- AsSCl in P3m1: HSE06+D3(BJ) lowest optical phonon at the zone centre (negative if imaginary) 92.66 cm⁻¹